Calculated properties

unsupported 6-cation-layer (001) slab cleaved from ferroelectric o-Hf0.5Zr0.5O2 (Pca21), P ∥ c, Hf/Zr layer-ordered, 1×2 supercell, passivated by 2 OH⁻ on the +P face and 2 H⁺ on the −P face, 2 Sc_Hf + 1 V_O per 53 Å², dopants in the top cation layer of the −P face
functional: one-shot HSE06 on r2SCAN+rVV10 orbitals and geometries
remark: not checked against measurements
solution energy (taking up bixbyite Sc2O3 and giving off monoclinic HfO2): -0.235 eV per Sc